Computed values

Compound, Space group, Functional, Result
CaGa2Bi2, R-3m, r2SCAN+rVV10, principal component of the electric field gradient at the calcium site 0.62 ×10²¹ V/m²; quadrupole asymmetry parameter for calcium 0.00; size of the Ca NMR quadrupolar coupling CQ 0.607 MHz; highest ν_NQR(Ca) 0.130 MHz; principal component of the electric field gradient at the gallium site -6.01 ×10²¹ V/m²; quadrupole asymmetry parameter for gallium 0.00
La6CuAl, I4/mmm, DFT (r2SCAN), La 5d orbital occupancy per atom 2.3; normalized first moment of the occupied La 5d projected density of states about EF -1.11 eV; La 4f orbital occupancy per atom 0.1; normalized first moment of the occupied La 4f projected density of states about EF -0.76 eV; Cu 3d orbital occupancy per atom 9.7; normalized first moment of the occupied Cu 3d projected density of states about EF -2.75 eV
Na3Fe(SO4)3, R-3, r2SCAN+U shifted to the HSE06 gap, "index of refraction at 589 nm for light polarized perpendicular to the c-axis 1.67; n (E ∥ c, λ = 589 nm) 1.68"
RbNp(SO4)2, P21/c, DFT (r2SCAN), Np magnetic moment 3.55 Bohr magnetons
SrNiGa6, P4/mmm, DFT (r2SCAN), ΔHf -0.42 eV/atom
WCrB, Pmma, DFT (r2SCAN), average QTAIM atomic volume of W 13.7 Å^3; average QTAIM atomic volume of Cr 9.5 Å^3; average QTAIM atomic volume of B 9.0 Å^3
Ba5Mn3O12Cl, P63/m, r2SCAN+U shifted to the HSE06 gap, direct absorption onset at α = 1 μm⁻¹ 3.61 eV; theoretical optical absorption onset relative to Eg 0.01 eV; direct absorption onset at α = 10 μm⁻¹ 3.87 eV; direct absorption coefficient at 589 nm 0.00 per μm; η_max of an ideal 0.5 μm thick solar cell (direct transitions only) 0.8 %
Er5Ru2O12, C2/m, DFT (r2SCAN), me* (DOS) 7.1 m₀; effective DOS Nc (T = 300 K) 4.7e+20 per cm³; energy offset of the next same-spin conduction band 0.05 eV; mh 11 m₀; mh* (DOS) 9.9 m₀; valence-band effective DOS at room temperature 7.8e+20 per cm³
Ba9Pb3N2, P-3m1, DFT (r2SCAN), closest Ba–N contact distance 2.54 Å; closest Ba–Pb contact distance 3.93 Å
RbHgGeSe3, C2/m, r2SCAN+rVV10, average QTAIM atomic volume of Rb 28.1 Å^3; average QTAIM atomic volume of Hg 28.5 Å^3; average QTAIM atomic volume of Ge 17.2 Å^3; average QTAIM atomic volume of Se 35.4 Å^3
Cr4RuPd, F-43m, DFT (r2SCAN), theoretical VBM–CBM gap 0.00 eV
La2NiAg2, C2/m, DFT (r2SCAN), bulk elastic modulus 59 GPa